| crystal | symmetry | functional | remark | relative energy vs. the C2/m ordering with 48% heteroatomic pairs [meV per atom] |
|---|---|---|---|---|
| Y3Sc4N7 | Cm | revPBE | doubtful: it includes the strain energy of another functional's geometry | 2.583 |